Calculated properties

Formula & Space group & Case & Theory & Shortest Se–Se distance [Å] \\
\hline
Pd$_7$SeTe$_8$ & Cm, No. 8 & dopants far apart & r2SCAN & 5.311 \\